Computed values

orthorhombic Ba4 Ca1 Mo1 O12 Ru1 Sc1 (Pmmn, #59) | r2SCAN+U+rVV10 | density: 6.08 g/cm3 | energy above the convex hull of competing phases: 3 meV/atom
monoclinic Ga2 O2 Sc1 (P2₁/c, #14) | DFT (r2SCAN) | density: 4.75 g/cm3 | E_coh: 5.26 eV atom⁻¹ | DOS at the Fermi level: 0.077 per eV per atom
orthorhombic C3 Fe1 Ti4 (Pmma, #51), without spin polarization | DFT (r2SCAN) | density: 5.19 g/cm3 | E_coh: 6.42 eV atom⁻¹ | DOS at the Fermi level: 0.32 per eV per atom
monoclinic O5 Pb3 Zr1 (P2₁/c, #14) | r2SCAN+rVV10 | density: 8.54 g/cm3 | energy above the convex hull of competing phases: 30 meV/atom | E_coh: 5.37 eV atom⁻¹
Al3TiO5N (P1) | DFT (r2SCAN) | density: 4.08 g/cm3 | energy above the convex hull of competing phases: 109 meV/atom | E_coh: 6.37 eV atom⁻¹
triclinic Cd2 Cs5 K1 N2 O10 (P-1, #2) | DFT (r2SCAN) | density: 4.39 g/cm3 | energy above the convex hull of competing phases: 36 meV/atom | E_coh: 3.35 eV atom⁻¹
monoclinic La2 Ni1 O5 (Cm, #8) | r2SCAN+U | density: 6.66 g/cm3 | energy above the convex hull of competing phases: 78 meV/atom | DOS at the Fermi level: 0.10 per eV per atom
tetragonal Ag2 Mo1 Pd1 (P4/nmm, #129) | DFT (r2SCAN) | density: 10.63 g/cm3 | energy above the convex hull of competing phases: 39 meV/atom | E_coh: 3.89 eV atom⁻¹ | DOS at the Fermi level: 0.37 per eV per atom
monoclinic As2 Nb1 V1 (P2₁/m, #11) | DFT (r2SCAN) | density: 7.11 g/cm3 | energy above the convex hull of competing phases: 40 meV/atom | E_coh: 4.90 eV atom⁻¹ | DOS at the Fermi level: 0.33 per eV per atom
orthorhombic Si1 Y4 Zr1 (Pbcm, #57) | DFT (r2SCAN) | density: 4.66 g/cm3 | energy above the convex hull of competing phases: 41 meV/atom | E_coh: 4.81 eV atom⁻¹ | DOS at the Fermi level: 0.78 per eV per atom
CuTaWO7 (P1) | r2SCAN+rVV10 | density: 7.00 g/cm3 | energy above the convex hull of competing phases: 179 meV/atom | E_coh: 6.10 eV atom⁻¹
rhombohedral Al3 C2 (R-3m, #166) | DFT (r2SCAN) | density: 2.91 g/cm3 | energy above the convex hull of competing phases: 24 meV/atom | E_coh: 5.38 eV atom⁻¹ | DOS at the Fermi level: 0.03 per eV per atom
orthorhombic Cs1 Cu1 Po1 Te3 (P2₁2₁2₁, #19) | r2SCAN+rVV10 | density: 6.20 g/cm3 | energy above the convex hull of competing phases: 42 meV/atom | E_coh: 2.87 eV atom⁻¹
Ga3AlO6 (P-1) | DFT (r2SCAN) | density: 5.42 g/cm3 | energy above the convex hull of competing phases: 3 meV/atom | E_coh: 5.30 eV atom⁻¹
monoclinic Nb1 Pd3 Te3 (C2/m, #12) | r2SCAN+rVV10 | density: 8.81 g/cm3 | energy above the convex hull of competing phases: 29 meV/atom | E_coh: 4.38 eV atom⁻¹ | DOS at the Fermi level: 0.47 per eV per atom
triclinic Mg2 Se5 Ti2 (P1, #1) | r2SCAN+rVV10 | density: 4.84 g/cm3 | energy above the convex hull of competing phases: 42 meV/atom | E_coh: 4.37 eV atom⁻¹ | DOS at the Fermi level: 0.12 per eV per atom
monoclinic Bi1 In1 Te1 (P2₁/m, #11), without spin polarization | r2SCAN+rVV10 | density: 6.44 g/cm3 | E_coh: 2.81 eV atom⁻¹
Ti15CrC16 (Im-3m) | DFT (r2SCAN) | density: 4.97 g/cm3 | energy above the convex hull of competing phases: 17 meV/atom | E_coh: 7.01 eV atom⁻¹ | DOS at the Fermi level: 0.26 per eV per atom
hexagonal Pb3 S1 (P6₃/mcm, #193) | r2SCAN+rVV10 | density: 9.52 g/cm3 | energy above the convex hull of competing phases: 321 meV/atom | E_coh: 3.11 eV atom⁻¹ | DOS at the Fermi level: 0.58 per eV per atom
monoclinic Cu3 O5 Zr1 (P2₁, #4) | DFT (r2SCAN) | density: 6.16 g/cm3 | energy above the convex hull of competing phases: 41 meV/atom | E_coh: 5.23 eV atom⁻¹
cubic Ga1 Ir1 Sc1 Zn1 (F-43m, #216) | DFT (r2SCAN) | density: 10.27 g/cm3 | E_coh: 4.53 eV atom⁻¹ | DOS at the Fermi level: 0.298 per eV per atom
SnMoO3 (P21/c) | r2SCAN+rVV10 | density: 6.14 g/cm3 | energy above the convex hull of competing phases: 28 meV/atom | E_coh: 5.45 eV atom⁻¹ | DOS at the Fermi level: 0.08 per eV per atom
orthorhombic Cu1 Pt4 Sb3 (Cmcm, #63) | r2SCAN+rVV10 | density: 13.06 g/cm3 | energy above the convex hull of competing phases: 61 meV/atom | E_coh: 4.93 eV atom⁻¹ | DOS at the Fermi level: 0.42 per eV per atom
triclinic Bi1 Cu4 O3 (P-1, #2) | r2SCAN+rVV10 | density: 8.08 g/cm3 | energy above the convex hull of competing phases: 114 meV/atom | E_coh: 4.07 eV atom⁻¹ | DOS at the Fermi level: 0.08 per eV per atom